Calculated properties

compound & space group & functional & bulk elastic modulus [GPa] \\
\hline
Sn₂NF₄I & Pmmm, No. 47 & PET-MAD-S 1.6 (machine-learned potential) & 63 \\